Calculated properties

* Li₆AsBi in P-6m2: r2SCAN meta-GGA elastic constant C13 1.96 GPa, elastic constant C33 80.26 GPa, elastic constant C44 17.16 GPa, Poisson's ratio (Hill average) 0.179, longitudinal speed of sound in a polycrystal 4.199 km/s, transverse speed of sound in a polycrystal 2.624 km/s
* Cs2YScSe4 in P-3m1: DFT (PBEsol) elastic constant C13 24.18 GPa, elastic constant C33 81.88 GPa, elastic constant C44 25.03 GPa, Poisson's ratio (Hill average) 0.254, longitudinal speed of sound in a polycrystal 3.781 km/s, transverse speed of sound in a polycrystal 2.171 km/s
* Fe₉Al₂Pt in P-3m1: DFT (PBEsol) elastic constant C13 69.80 GPa, elastic constant C33 332.3 GPa, elastic constant C44 49.99 GPa, largest spin moment on one atom 2.279 μB, Poisson's ratio (Hill average) 0.344, longitudinal speed of sound in a polycrystal 5.151 km/s
* Mg4Co2NiZn in R-3m: r2SCAN meta-GGA elastic constant C13 21.04 GPa, elastic constant C33 160.8 GPa, elastic constant C44 40.83 GPa, largest spin moment on one atom 1.656 μB, Poisson's ratio (Hill average) 0.227, longitudinal speed of sound in a polycrystal 5.258 km/s